When an N vacancy with added 2 H near the interface of Si3N4 on Si(001) (2.1 Å into the amorphous Si3N4 from interface 1) is calculated with HSE06 hybrid DFT (remark: one site in one model; the passivant doesn't stay bonded at the defect; this method missed its lab check), the isotropic Si-29 hyperfine coupling of the atom with the most spin (charge state +2) is -756.7 MHz.
When a near-interface V_Si in the Si(001)/SiO2 system, interface model 3 (site with 4 bonded Si neighbours, 2.1 Å into Si from interface 1) is calculated with HSE06 hybrid DFT (remark: one site in one model; the defect moves or rebonds away from this site; its rebonding leaves an atom further out short of a bond; this method missed its lab check), the isotropic Si-29 hyperfine coupling of the atom with the most spin (charge state +1) is -507.7 MHz.
We ran HSE06 hybrid DFT on H_i close to the Si(001)–Si2N2O boundary (distance to interface 2 = 0.1 Å, in a-Si2N2O, CN(N) = 1 at q = +1, CN(Si) = 1 at q = -1) (remark: one site in one model; this method missed its lab check) and found that its isotropic Si-29 hyperfine coupling of the atom with the most spin (charge state 0) is -216.0 MHz.
We ran HSE06 hybrid DFT on a C vacancy near the SiO2/4H-SiC(11-20) interface (site coordinated to 4 Si in the 4H-SiC layer, at a distance of 2.3 Å from interface 1) (remark: one site in one model; involves a charge that breaks a bond of the interface's own; this method missed its lab check) and found that its isotropic Si-29 hyperfine coupling of the atom with the most spin (charge state -1) is -443.1 MHz.